Calculated properties

r2SCAN gives monoclinic Ag3PbP7 [P21/m, #11] a density of 5.38 g cm⁻³, an E_compound − E_competing phases of 14 meV atom⁻¹ and an E_coh of 3.25 eV/atom.
r²SCAN+D4 gives monoclinic Hf2Se3S3 [Pm, #6] a bulk modulus B0 of 35 GPa.
HSE06 gives monoclinic Li5TiP3 [P21/c, #14] a magnetic moment of 0.00 μ_B/atom.
r2SCAN predicts that a (023) slab of orthorhombic Y3Mg2Pd3 [Cmcm, #63] has a surface energy of 1.03 J/m².
derived from HSE06, and from the study of self-trapping (r²SCAN, with the carrier's self-interaction removed), with any spin-orbit correction gives hexagonal BaZnOS [P63mc, #186] a calculated conduction band minimum relative to the small hole polaron level, with any spin-orbit correction to Eg of 2.63 eV.
r2SCAN gives BaCuSn2 [Cmcm] a density of 6.64 g cm⁻³, an E_compound − E_competing phases of 25 meV atom⁻¹, an E_coh of 3.61 eV/atom and an electronic density of states at the Fermi level N(EF) of 0.44 per eV per atom.
r²SCAN+rVV10 predicts that perfluoropentacene (C22F14) [P21/c] has a density of 2.34 g cm⁻³, an E_compound − E_competing phases of 304 meV atom⁻¹ and an E_coh of 5.74 eV/atom.
r2SCAN gives a (110) slab of tetragonal HfPdCu [I4mm, #107] a surface energy of 1.71 J/m².
r2SCAN predicts that W15RhC16 [Fmm2] has a density of 15.24 g cm⁻³, an E_compound − E_competing phases of 71 meV atom⁻¹, an E_coh of 7.81 eV/atom and an electronic density of states at the Fermi level N(EF) of 0.16 per eV per atom.
rev-vdW-DF2 gives cubic SbSi15F64 [P-43m, #215] (remark: the magnetic order is undecided) a magnetic moment of 0.01 μ_B/atom.
r2SCAN predicts that the (100) surface of BaGaAlTe4 [P4/nbm] (remark: on (100), next to Ga and Te) has an adsorption energy ΔE_ads of H2 dissociated into neighboring fragments, calculated with r2SCAN of 0.94 eV.
r2SCAN gives a (0001) slab of hexagonal Sc5Sn3 [P63/mcm, #193] a vacuum work function of 2.92 eV.
r2SCAN gives a (30-31) slab of hexagonal CaSn3O4 [P-62c, #190] (remark: perhaps lowered by a distortion) a surface energy of 0.35 J/m².
r2SCAN predicts that rhombohedral Hf2Ni3Si [R-3m, #166] has a calculated band-gap energy of 0.00 eV.
r2SCAN gives a (110) slab of cubic LiPt3 [Pm-3m, #221] a surface energy of 1.85 J/m².
r2SCAN predicts that La3Au7Ge4 [C2/m] has a modulus of elasticity in shear of 29 GPa and a Young's modulus of 80 GPa.
DD-RSH-CAM with spin-orbit coupling predicts that rhombohedral Mg3TeO6 [R3, #146] has a calculated band-gap energy of 7.02 eV.
r²SCAN+rVV10 predicts that trigonal WSeS [P-3m1, #164] has a magnetic moment of 0.00 μ_B/atom.
r2SCAN predicts that orthorhombic Ag3SbS4 [Pmn21, #31] (temperature: 300, carriers: electrons, doping: 19) has a best-to-worst-axis S²σ ratio at 300 K from AMSET, at the electron concentration that maximizes the best-axis S²σ of 1.0, a peak dimensionless figure of merit for electron carriers at 300 K with an assumed phonon thermal conductivity κph of 0.16, a deformation potential Ξ of the conduction band of 3.6 eV, an ε∞ (AMSET input) of 8.0, a DC dielectric constant specified in the AMSET settings of 10.5 and an effective polar phonon energy of 23 meV.
r2SCAN gives a (041) slab of orthorhombic Rh5Si3 [Pbam, #55] a r2SCAN molecular adsorption energy of H2O of -0.65 eV.
r2SCAN gives cubic Co3Be5 [Im-3m, #229] a modulus of elasticity in shear of 139 GPa and a Young's modulus of 337 GPa.
r2SCAN gives a neutral Si vacancy in SrPbSiO4 [P212121] a change in total supercell magnetisation on introducing a vacancy of 0.00 μ_B.
r2SCAN predicts that a (110) slab of monoclinic GaGeO3 [C2/c, #15] has a surface energy of 0.20 J/m².
r2SCAN gives a (112) slab of tetragonal ThNi2Sn2 [P4/nmm, #129] (without spin polarization) a surface energy of 1.26 J/m².
r2SCAN predicts that a neutral vacant N site in orthorhombic LaTiO2N [I212121, #24] has a change in total supercell magnetisation on introducing a vacancy of 0.00 μ_B.
r2SCAN gives hexagonal LaPdSb [P63mc, #186] a density of 7.96 g cm⁻³, an E_coh of 4.79 eV/atom and an electronic density of states at the Fermi level N(EF) of 0.137 per eV per atom.
r2SCAN gives monoclinic Ag2MgSiS4 [Pc, #7] (remark: no self-trapped carrier was found) a hole self-trapping energy of 0.00 eV.
r2SCAN gives monoclinic La2ZnFeO6 [C2/m, #12] a density of 6.83 g cm⁻³, an E_compound − E_competing phases of -18 meV atom⁻¹ and an E_coh of 5.79 eV/atom.
PET-MAD, by classical dynamics predicts that monoclinic Sn5Te7 [C2/m, #12] (temperature: 800) has a mean linear thermal expansion coefficient from 300 to 800 K by molecular dynamics with a universal interatomic potential of 22.4 ×10⁻⁶ K⁻¹.
HSE06, as a correction to r²SCAN+rVV10 gives a (101) slab of monoclinic Bi2In4Se9 [P21/m, #11] an ionisation energy calculated with HSE06 of 5.27 eV and a HSE06 electron affinity of the most stable surface of 3.52 eV.
r2SCAN predicts that a (100) slab of cubic Sc16InGe7Se32 [P-43m, #215] has a vacuum work function of 4.46 eV.
HSE06 gives tetragonal Ag2BeGeS4 [I-42m, #121] a calculated min. direct gap of 1.85 eV, a calculated Eg (with SOC) of 1.85 eV, a density of 4.45 g cm⁻³ and an E_compound − E_competing phases of 52 meV atom⁻¹.